Simulation summary

r²SCAN predicts that CuSeO4 in No. 63 has a capacity on filling it with Li of 126 mAh/g and a mean voltage of filling it with Li of 3.03 V.
HSE predicts that CdRbAs in No. 187 has a calculated band gap of 0.3 eV.